Calculated properties

* 5-fold site on the ScF$_3$(100) surface, ligand transfer F* + BCl3 → Cl* + BFCl2, which hands Cl to a top Sc atom (originally bonded to 5 F), 1.62 nm² cell: r2SCAN+rVV10 (remark: not checked against measurements) ΔE of the deepest bound state found vs. the separated reactants -2.08 eV, reaction energy from the most strongly bound state found to the separated products 1.52 eV
* 5-fold site on the GaF$_3$(01$\bar{1}$2) surface, ligand transfer F* + SiCl(CH3)3 → Cl* + SiF(CH3)3, which hands Cl to a top Ga atom (originally bonded to 5 F), 2.01 nm² cell: r2SCAN+rVV10 (remark: not checked against measurements) ΔE of the deepest bound state found vs. the separated reactants -2.20 eV
* CdF$_2$(111), ligand transfer F* + SiHCl(CH3)2 → Cl* + SiHF(CH3)2, which hands Cl to a top Cd atom (originally bonded to 7 F), 1.50 nm² cell: rev-vdW-DF2//r2SCAN+rVV10 (remark: not checked against measurements) ΔE of the deepest bound state found vs. the separated reactants -1.50 eV, reaction energy from the most strongly bound state found to the separated products 0.40 eV
* α-AlF3(11-20), ligand transfer F* + TiCl4 → Cl* + TiFCl3, which hands Cl to a top Al atom (originally bonded to 5 F), 1.39 nm² cell: HSE06-D3(BJ)//r2SCAN+rVV10 (remark: not checked against measurements) ΔE of the deepest bound state found vs. the separated reactants -1.63 eV, reaction energy from the most strongly bound state found to the separated products 1.67 eV